DFT results

In3Ga3As4Sb2 [P3m1, trigonal], point defect Se_Sb (next to 4 Ga), substituted fraction x = 1/6 by DFT-PBEsol (remark: doubtful) -> calculated ε(lowest unoccupied) − ε(highest occupied) 0.000 eV
HfPt3Se4Te4 [P3, trigonal], point defect P_Te (next to 3 Pt), substituted fraction x = 1/12 by r2SCAN+D3(BJ) -> calculated ε(lowest unoccupied) − ε(highest occupied) 0.000 eV
Ga4Se3S [P3m1, trigonal], point defect C_Ga (site 2 of 4), substituted fraction x = 1/16 by PBE+D3(BJ) (remark: doubtful: the moment doesn't fit the electron count, so bands are partly filled on this k-mesh) -> calculated ε(lowest unoccupied) − ε(highest occupied) 0.000 eV
In3P2As [Pmm2, orthorhombic], point defect Sn_P (site 3 of 3), substituted fraction x = 1/8 by DFT-HSE06 -> calculated ε(lowest unoccupied) − ε(highest occupied) 0.000 eV
TiSn2S4Se2 [P-3m1, trigonal], neutral point defect V_Ti, 36-atom simulation cell by PBE+D3(BJ) (remark: doubtful: the moment doesn't fit the electron count, so bands are partly filled on this k-mesh) -> calculated ε(lowest unoccupied) − ε(highest occupied) 0.000 eV
Si5CGe4 [Imm2, orthorhombic], point defect Bi_Ge (site 1 of 2), dopant: Bi, 12.5% by DFT (LDA) -> calculated ε(lowest unoccupied) − ε(highest occupied) 0.000 eV
HfPdSi [Pnma], Sc substituting for Hf, 12.5% Sc by optB88-vdW -> calculated ε(lowest unoccupied) − ε(highest occupied) 0.000 eV
GeBiSbSe4 [R3m, rhombohedral], neutral point defect V_Se (next to 3 Ge and 3 Sb), 28-atom simulation cell by DFT (LDA) -> calculated ε(lowest unoccupied) − ε(highest occupied) 0.095 eV
Mo4SSe3Te4 [P3m1, trigonal], neutral point defect Mo_Se (site 3 of 3), 48-atom simulation cell by vdW-DF-cx -> calculated ε(lowest unoccupied) − ε(highest occupied) 0.000 eV
AgCuIn2S4 [I-4, tetragonal] by DFT-PBE -> calculated ε(lowest unoccupied) − ε(highest occupied) 0.046 eV
GaTe (gallium(II) telluride), neutral point defect Ga_Te in a sheet, 36-atom simulation cell by HSEsol (remark: doubtful: the step to a band edge, which was taken from another method's bands, may not hold here) -> calculated ε(lowest unoccupied) − ε(highest occupied) 0.160 eV
InGaAs2 [P3m1, trigonal], point defect Sn_As (next to 1 Ga and 3 In), substituted fraction x = 1/18 by DFT-PBE -> calculated ε(lowest unoccupied) − ε(highest occupied) 0.000 eV
Ge7Si5 [R3, rhombohedral], point defect As_Si (site 1 of 5), substituted fraction x = 1/10 by revTPSS -> calculated ε(lowest unoccupied) − ε(highest occupied) 0.000 eV
GaAl2PAs2 [P3m1, trigonal], neutral point defect V_As (next to 4 Al), 24-atom simulation cell by AM05 (remark: doubtful: the moment doesn't fit the electron count, so bands are partly filled on this k-mesh) -> calculated ε(lowest unoccupied) − ε(highest occupied) 0.000 eV
MoSeTe [P-6m2, hexagonal], point defect As_Se, dopant: As, 25% by rev-vdW-DF2 -> calculated ε(lowest unoccupied) − ε(highest occupied) 0.000 eV
HgMgSe2 [P6_3mc, hexagonal], point defect Te_Se (next to 1 Hg and 3 Mg), substituted fraction x = 1/16 by DFT-PBEsol -> calculated ε(lowest unoccupied) − ε(highest occupied) 0.194 eV
In4S5Se [C2, monoclinic], neutral point defect S_Se, 40-atom simulation cell by DFT-PBE -> calculated ε(lowest unoccupied) − ε(highest occupied) 0.200 eV
Ga3PAsSb [P3m1, trigonal], neutral point defect V_Ga (next to 3 As and 1 Sb), 24-atom simulation cell by DFT-HSE06 (remark: doubtful: the moment doesn't fit the electron count, so bands are partly filled on this k-mesh) -> calculated ε(lowest unoccupied) − ε(highest occupied) 0.000 eV, cell spin magnetic moment 1.496 Bohr magnetons, maximum atom-resolved spin moment 0.180 Bohr magnetons
CdO (cadmium(II) oxide) [Fm-3m, cubic], point defect N_O, substituted fraction x = 1/16 by DFT-PBE (remark: doubtful: the moment doesn't fit the electron count, so bands are partly filled on this k-mesh) -> calculated ε(lowest unoccupied) − ε(highest occupied) 0.000 eV
HfZrSSe3 [P3m1, trigonal], neutral point defect V_Hf, 24-atom simulation cell by PBE+D3(BJ) (remark: doubtful: the moment doesn't fit the electron count, so bands are partly filled on this k-mesh) -> calculated ε(lowest unoccupied) − ε(highest occupied) 0.000 eV
ZrGeO4 (zirconium orthogermanate) [I4_1/a, tetragonal], neutral point defect V_Ge, 24-atom simulation cell by DFT (LDA) -> calculated ε(lowest unoccupied) − ε(highest occupied) 0.091 eV
SnGe4SeTe4 [Cm, monoclinic], neutral point defect Sn_i, 30-atom simulation cell by r2SCAN+rVV10 -> calculated ε(lowest unoccupied) − ε(highest occupied) 0.144 eV
In2AlGaAs3Sb [Pmm2, orthorhombic] by BLYP -> calculated ε(lowest unoccupied) − ε(highest occupied) 0.197 eV
HfMoAs4 [Cm, monoclinic], point defect Sb_As (next to 3 As, 2 Hf and 3 Mo), substituted fraction x = 1/24 by DFT (LDA) -> calculated ε(lowest unoccupied) − ε(highest occupied) 0.053 eV
SnGe3Si2N8 [Pm, monoclinic], neutral point defect V_N (site 4 of 8), 28-atom simulation cell by DFT-HSE06 -> calculated ε(lowest unoccupied) − ε(highest occupied) 0.000 eV
Pt4SSe7, neutral point defect V_Pt (site 3 of 3) in a sheet, 24-atom simulation cell by DFT-PBE -> calculated ε(lowest unoccupied) − ε(highest occupied) 0.190 eV
Ru4Ge3Si [R3, rhombohedral] by DFT-PBEsol -> calculated ε(lowest unoccupied) − ε(highest occupied) 0.145 eV
RbGa3 [F222, orthorhombic], point defect Si_Ga (4-fold site), substituted fraction x = 1/18 by PBE+D3 (remark: doubtful) -> calculated ε(lowest unoccupied) − ε(highest occupied) 0.000 eV
Sn2Ge5Si5 [Pm, monoclinic] by RPBE -> calculated ε(lowest unoccupied) − ε(highest occupied) 0.128 eV
Hf2ZrTiO8 [Pmm2, orthorhombic], point defect N_O (site 6 of 8), dopant: N, 6.25% by r2SCANh -> calculated ε(lowest unoccupied) − ε(highest occupied) 2.039 eV, cell spin magnetic moment 1 Bohr magnetons, maximum atom-resolved spin moment 0.547 Bohr magnetons
MgAgAs-type ScAuSn, point defect Cd_Au, substituted fraction x = 1/16 by r2SCAN+D3(BJ)-ATM -> calculated ε(lowest unoccupied) − ε(highest occupied) 0.000 eV
SrTiO3 [P4mm], Sc substituting for Ti, 12.5% Sc by DFT-PBE -> calculated ε(lowest unoccupied) − ε(highest occupied) 0.000 eV